{"compound": "YTiAl", "space_group": "P4/nmm, no. 129", "method": "MACE-MPA-0 (machine-learned potential)", "bulk modulus B [GPa]": 64}